{"formula": "otherwise clean Si(001)-2×1 under −3.0% in-plane strain", "case": "reaction GeH3* → GeH2* + H* (decomposition of an adsorbed fragment; the group's H moves to a surface Si atom that is two bonds from its site, and its Ge atom bonds to a surface Si atom that is bonded to its site) at the two atoms of one dimer (Si-GeH3 and Si-H), 2.22 nm² supercell", "xc": "rev-vdW-DF2//r²SCAN+rVV10", "remark": "not checked against measurements; a bare dimer is flat rather than buckled in some state; a state with two lone dangling bonds may have a lower, spin-polarized form", "energy of the products relative to the reactants [eV]": 0.19}
{"formula": "cyclo[C(CCH2)CHCH(O)CHCHCH]* + O* → cyclo[C(CCH)CHCH(O)CHCHCH]* + OH* on Mo(111)", "xc": "r²SCAN+rVV10//rev-vdW-DF2", "remark": "not checked against measurements", "Δ_rE for separately adsorbed species [eV]": 0.24}
{"formula": "HF adsorbed on hydroxylated MgO(111), with 13.1 bridging OH per nm²", "case": "1.09 intact molecules per nm²", "xc": "ωB97M-V//r²SCAN+rVV10", "remark": "not checked against measurements; at best metastable, as a reacted form is lower in r2SCAN+rVV10", "ΔE_ads (negative means binding) [eV]": -0.77}
{"formula": "Sn on Zn's site with added H near the interface of amorphous Al2O3 on amorphous InGaZn4O7", "case": "2.3 Å into the amorphous InGaZn4O7 from interface 1", "xc": "DFT-HSE06", "remark": "one site in one model; one charge is only metastable; the glass itself may hold the carrier; this method missed its lab check", "E(+3/+2) − E_V, with E_V of amorphous InGaZn4O7 [eV]": 3.04, "E(+3/+1) − E_V, with E_V of amorphous InGaZn4O7 [eV]": 2.60}
{"formula": "elementary step MoBr2* → MoBr* + Br* on the Si termination of tetragonal MoSi2(112) at 12.1 nm⁻² O precoverage", "case": "supercell area of 1.24 nm²", "xc": "optB88-vdW//rev-vdW-DF2", "remark": "this method puts whole depositions too far uphill; the surface itself rearranges; a bond is so stretched that an adsorbate may be little more than its pieces; the layer rearranges into a higher form than its reference, and a lower one may exist; the layer has a lower arrangement that the search missed; may include a further rebuilding of the surface; the products may have a lower form, or attract", "Δ_rE for separately adsorbed species [eV]": 0.26}
{"formula": "gaseous FeO2", "case": "name: iron dioxide", "xc": "B2GP-PLYP-D3(BJ)//ωB97X-D3(BJ)", "remark": "the double hybrid and the other functionals disagree; a ground state's spin is unsure", "vertical ionization potential [eV]": 11.42}
{"formula": "3C-silicon carbide", "sg": "No. 216", "case": "potassium interstitial", "xc": "DFT-HSE06", "remark": "a lower state may be missing; this method missed its lab check", "charge-state transition level (+/0) referenced to the VBM [eV]": 2.04, "charge-state transition level (+/0) under the CBM [eV]": 0.19}
{"formula": "a-InGaZnO4 (cooling rate 3 K/ps)", "case": "O atom (bonded to 1 Ga and 2 Zn; 2.56 Å from the defect) at interstitial H (charge -1; as H on metal; nearest metals Ga at 1.6 Å, Zn at 1.8 Å, Zn at 2.5 Å, Ga at 2.6 Å and Zn at 2.7 Å)", "xc": "DFT-r2SCAN", "remark": "such values missed their lab check; a learned potential made the glass; usually not the lowest form at this charge; the sign means little, as η is near 1", "¹⁷O C_Q [MHz]": 3.40, "η_Q": 0.96}
{"formula": "clean Co(0001) surface", "case": "bis(ethylcyclopentadienyl)ruthenium adsorbed on a full inhibitor layer of bis(dimethylamino)dimethylsilane (bound by SiMe2(NMe2)2 → SiC6H17N2* + ½ H2; 0.7 per nm²), 1.47 nm² surface unit cell, gas-phase pressure of 10 Pa", "xc": "transition-state theory on r²SCAN+rVV10", "remark": "not checked against measurements; the inhibitors move aside, over an unknown barrier; with estimated vibrations", "base-10 logarithm of the equilibrium fractional coverage of the intact adsorbate at 250 °C, without reactions": -8.0}
{"formula": "polar orthorhombic (Pca21) Hf0.5Zr0.5O2 with Sr on 3.12% of the cation sites and compensating vacancies on 1.56% of the O sites", "case": "coherently strained (111) film, -2% biaxial, disorder represented by one Zr16Hf15SrO63 quasirandom cell, single ferroelectric domain, 1-axis long, 3-axis parallel to the fluorite-referenced polarization", "xc": "r²SCAN+rVV10", "remark": "not checked against measurements", "d33,f (clamped film, out-of-plane) [pm/V]": -4.08}
{"formula": "h-BN", "sg": "P63/mmc", "case": "interstitial Zn, in the growth that favours it most, with chemical potentials relative to the elements of 0 eV for Zn", "xc": "r²SCAN+rVV10 with HSE06 band edges", "remark": "a lower state may be missing; not checked against measurements", "formation energy E_f of the defect with charge +1 for a Fermi level at the top of the valence band [eV]": 1.94, "formation energy E_f of the defect with charge 0 for a Fermi level at the top of the valence band [eV]": 4.70, "formation energy E_f of the defect with charge -1 for a Fermi level at the top of the valence band [eV]": 9.80, "formation energy E_f of the defect with charge -2 for a Fermi level at the top of the valence band [eV]": 15.71, "defect formation energy E^f for a mid-gap Fermi level [eV]": 4.70}
{"formula": "gallium nitride (GaN)", "case": "nitrogen self-interstitial, M_tot = 1 μ_B at q = +2, M_tot = 2 μ_B at q = +1", "xc": "r²SCAN + one-dimensional multiphonon theory with HSE06 coupling", "remark": "one charge would lose its carrier to a band; other routes probably dominate; such values missed their lab check badly, and real capture can be far faster", "electron trapping cross-section at room temperature, direct multiphonon mechanism, trap charge +2 before capture [cm²]": 6.2e-22}